DFT results

According to DFT-r2SCAN, the Zr2Al5Si(11-1) surface in P21/m has a surface energy of 1.60 J/m2.

At the DFT-r2SCAN level, the Ti5Ge2N8(0001) surface in R-3m shows a surface energy of 0.06 J/m2.